ordered Mg0.5Hg0.5Se (space group Cm, monoclinic) by r2SCAN+rVV10 => B/G ratio 3.50, longitudinal sound velocity 3.49 km s⁻¹, speed of sound (transverse waves) 1.59 km s⁻¹, Debye sound velocity v_D 1.79 km s⁻¹, characteristic Debye temperature Θ 177 K, theoretical minimum κ_L 0.41 W/(m·K)
ZrTi2TaN4 (space group P2/m, monoclinic) by DFT (r2SCAN) => ε_2^inter(3 eV) 2.2, ε_2^inter(5 eV) 4.8
CoPtCu (space group Pmmn) by DFT (r2SCAN) => heat of formation -0.09 eV atom⁻¹
YCu2Si2 (space group P4/nmm, tetragonal) by DFT (r2SCAN) => Drude plasma frequency 4.62 eV, rms electron group velocity at E_F 6.34 ×10⁵ m/s, ρλ 15.4 ×10⁻¹⁶ Ω m², smallest intraband plasma frequency 4.17 eV, highest plasma frequency ω_p in any direction 4.82 eV, product of resistivity and electron mean free path along the most favourable axis 14.3 ×10⁻¹⁶ Ω m²
Zr2ON2 (space group P1, triclinic) by DFT (r2SCAN) => electron mass 6° off the [110] direction 0.64 m₀, electron effective mass in a direction tilted 10 degrees from the perpendicular to the ab plane 0.74 m₀, electron mass 11° off the [1−10] direction 0.82 m₀
Na3NbBr7 (space group Cm, monoclinic) by r2SCAN+rVV10 => magnetic moment 0.00 μ_B/atom
CaSnI4 (space group C2/m) by hybrid DFT (HSE06) => computed energy gap 2.80 eV
YbTcSi2O7 (space group C2, monoclinic) by hybrid DFT (HSE06) => computed energy gap 1.03 eV
LaAuAl5 (space group P4/mmm, tetragonal) by DFT (r2SCAN) => modulus of elasticity in shear 51.1 GPa, elastic modulus (E) 126 GPa, Poisson coefficient 0.24, volumetric mass density 5.56 g/cm^3, bulk modulus (K) 79.6 GPa, universal anisotropy index A^U 0.27
CsCrV2O7 (space group P2/c) by r2SCAN+U => electron band mass 7.60 m₀
LaP2 (space group P2_1/c, monoclinic) by DFT (r2SCAN) => heat of formation -1.26 eV atom⁻¹
Y4SbPSe2 (space group P2/m, monoclinic) by r2SCAN+rVV10 => modulus of elasticity in shear 50.2 GPa, elastic modulus (E) 124 GPa, Poisson coefficient 0.24, volumetric mass density 5.54 g/cm^3, bulk modulus (K) 79.6 GPa, universal anisotropy index A^U 0.93
Y6SnTe2Se3 (space group C2/m, monoclinic), 119Sn Mössbauer parameters by r2SCAN+rVV10 => isomer shift at Sn nuclei (CaSnO3 or SnO2 standard) 1.84 mm/s, Mössbauer quadrupole splitting of tin 0.12 mm/s, principal EFG component V_zz at the Sn site -1.47 ×10²¹ V/m², electric field gradient asymmetry η at the tin nucleus 0.27
Cs2AmCl8 (space group C2/m, monoclinic) by r2SCAN+rVV10 => electron density-of-states effective mass 14 m₀, electron effective density of states (Nc) at 300 K 1.3e+21 cm^-3, energy difference from the first conduction band to the next with the same spin 0.00 eV, effective mass of holes 2.6 m₀, m*_DOS,h 6.7 m₀, valence band effective density of states N_v at 300 K 4.4e+20 cm^-3
CsHgAsO4 (space group P2_1/m, monoclinic) by DFT (r2SCAN) => heat of formation -1.31 eV atom⁻¹
FrNa2Cu3P2 (space group R-3m) by DFT (r2SCAN) => electron density-of-states effective mass 0.24 m₀, electron effective density of states (Nc) at 300 K 2.9e+18 cm^-3, spacing of the two lowest CBs 1.24 eV, effective mass of holes 0.51 m₀, m*_DOS,h 1.1 m₀, valence band effective density of states N_v at 300 K 2.7e+19 cm^-3